Computed values

At the DFT (PBEsol) level, a neutral vacancy on the antimony sublattice (V$_\text{Sb}$) in Zr$_{4}$GaSb (space group P4/mcc) (24-atom supercell) shows a density of electronic states g(E) within roughly 0.4 eV on either side of the Fermi level of 0.845 states/eV per atom.
According to HSE12+SOC, a neutral niobium-on-scandium antisite defect (Nb$_\text{Sc}$) in ScNb$_{2}$Si$_{2}$ (space group P4/mbm) (30-atom supercell) (remark: doubtful) has a density of electronic states g(E) within roughly 0.4 eV on either side of the Fermi level of 0.258 states/eV per atom.
At the DFT (PBEsol) level, ordered Hf$_{0.5}$Ti$_{0.5}$Zr$_{4}$In (space group C2/m) shows a density of electronic states g(E) within roughly 0.4 eV on either side of the Fermi level of 1.194 states/eV per atom, a VRH shear modulus G of 36.97 GPa, an isotropic Young's modulus in the Voigt–Reuss–Hill (VRH) scheme of 99.09 GPa, a maximum zone-centre vibrational frequency of the computational cell of 190.2 cm^-1, a ΔH$_{mix}$ relative to HfZr$_{4}$In (Cmmm) and TiZr$_{4}$In (Cmmm) of 2.227 meV/atom and a VRH Poisson's ratio of 0.340.
According to HISS, a neutral N vacancy (site 5 of 8) in Ti3Mo4RuN8 (space group Cm) (32-atom cell) has a density of electronic states g(E) within roughly 0.4 eV on either side of the Fermi level of 0.243 states/eV per atom.